Q: What does QSGW give for 1T-platinum disulfide (P = 1.5 GPa)?
A: The calculated minimum vertical band gap is 1.365 eV.

Task: estimate the GGA-PBEsol result for Ba₂CuZn intermetallic in R3m, #160.
Answer: density of states within about 0.2 eV of the Fermi energy 0.830 states/eV per atom, average Fermi velocity 3.946 10⁵ m/s, polycrystalline shear modulus in the Voigt-Reuss-Hill approximation 6.35 GPa, Hill-averaged Young's modulus 16.76 GPa, elastic constant C11 33.33 GPa and elastic constant C12 16.71 GPa

Q: What does HISS give for ZrTiAg₂In₂ intermetallic in P4̄m2, #115?
A: The formation energy referenced to the F4̄3m phases of ZrAgIn and TiAgIn is 12.04 meV per atom.

Q: What does GGA-PBEsol give for In₅AlSb₄As₂ in P3m1, #156?
A: The frequency of the lowest Γ-point optical mode (negative values denote imaginary frequencies) is 23.23 cm⁻¹.

Q: What does r²SCAN give for Sc₆CoNi₃Zn₂ intermetallic in I4mm, #107 ((001) in-plane biaxial strain of +0.8%)?
A: The cell length a is 4.540 Å, the unit cell dimension c is 19.26 Å, the crystal density is 5.316 g/cc, the average nearest-neighbor distance is 2.752 Å, the minimum distance from Zn to its nearest neighbors is 2.858 Å and the maximum first-shell Zn–neighbour separation r_max is 3.295 Å.

Task: estimate the GGA-PBEsol result for BeZnSeTe in Pmm2, #25 (+3.6% uniaxial deformation along [001]).
Answer: energy difference ΔE with respect to the unstrained lattice 5.678 meV per atom and tension-positive uniaxial stress 2.388 GPa

Q: What does HSE give for ScZrW₄ intermetallic in F4̄3m, #216 ((111) in-plane biaxial strain of -1.5%)?
A: The average volume per atom is 18.0 Å^3/atom.

Task: estimate the GGA-PBEsol result for AlSb (aluminum antimonide) in P4₂/mnm, #136.
Answer: calculated VBM–CBM gap 0.72 eV
Experiment gives AlSb (F-43m) a band gap of 1.6 eV (300 K).